{"compound": "platinum", "space_group": "Fm-3m", "system": "kink in the close-packed A ledge with a square microfacet on the (111) surface plane, from the unreconstructed (9 7 13) vicinal surface, kink spacing 6.9 Å, terrace width 9.3 Å", "method": "r2SCAN+rVV10 on rescaled PBEsol geometries", "remark": "this method missed its lab check", "E_kink [meV]": 193, "inverse linear density of thermal kinks estimated at 25 °C with no kink–kink interaction [nm]": 250, "inverse linear density of thermal kinks estimated at 200 °C with no kink–kink interaction [nm]": 16, "inverse linear density of thermal kinks estimated at 400 °C with no kink–kink interaction [nm]": 4.1}